When formation of cyclo[CH2CH2CH2CH2CH]* and H* from cyclo[CH2CH2CH2CH2CH2]* on the RuAl(110) facet with Al/Ru termination is calculated with RPBE//rev-vdW-DF2 (remark: not checked against measurements), the ΔE_rxn (species adsorbed separately) is 0.15 eV.
When a C atom (in C4H10AlO; bonded to 3 H and Al) of the adsorbed product of the step O-H* + AlMe2(OiPr) → O-AlMe(OiPr)* + CH4 on hydroxylated wurtzite ZnO(10-10), with 3.0 terminal OH, 3.0 bridging OH and 3.0 H2O per nm² of surface (θ = 0.75 nm⁻²) is calculated with PBEsol ΔSCF on r2SCAN+rVV10 geometries (remark: not checked against measurements; the product may have lower forms), the C 1s core-electron binding energy shift (ΔCEBE) relative to C attached to 3 H and Al in an isolated (CH3)2AlOCH(CH3)2 molecule is -1.37 eV.